With RPBE ΔSCF on r2SCAN+rVV10 geometries, we obtain for a surface Ir atom (bonded to 9 Ir, and to N of the adsorbate; 0.1 Å above the adsorbate-free surface's top heavy atom; one of 3 alike) beside intact adsorbed W(NtBu)2(NMe2)2 on bare Ir(111) (coverage 0.63 per nm²) (remark: its lab check passed, but had no case like this) an Ir 4f7/2 binding energy (referenced to the Fermi level, calibrated to one measured line) of 60.67 eV and a ΔE$_B$(Ir 4f7/2) relative to the substrate line of -0.13 eV.